uncovered (110) face of tantalum, Cl atom (bonded to 3 Ta of the surface; one of 4 alike) of reacted MoCl5 (split into Mo (on Ta) and 5 × Cl (on Ta)), coverage 0.81 per nm² / PBEsol ΔSCF on r2SCAN+rVV10 geometries (remark: not checked against measurements; other products may be lower) / BE(Cl 2p3/2) + Φ(adsorbate-free surface) − BE(Cl 2p3/2, Cl bonded to H in HCl gas) -2.88 eV